Task: estimate the r²SCAN+rVV10 result for a surface O atom (bonded to 2 La, and to Zr of the adsorbate; 0.1 Å below the adsorbate-free surface's top heavy atom; one of 2 alike) beside the adsorbed product of the step O-H* + O-Zr(NMe2)3* → (O)2Zr(NMe2)2* + HNMe2 (earlier: Zr(NMe2)4 binds at O-H and loses NMe2 as HNMe2) on hydroxylated hexagonal La2O3(0001), with 10.0 OH per nm² (coverage 0.83 per nm²) (remark: one of several forms of this termination; the surface is metastable, as it has a lower form; the product may have lower forms).
Answer: length of the shortest oxygen–lanthanum bond 2.44 angstrom, d_max(O–La) 2.48 angstrom and distance from surface O to the bonded Zr atom of the adsorbate 1.98 angstrom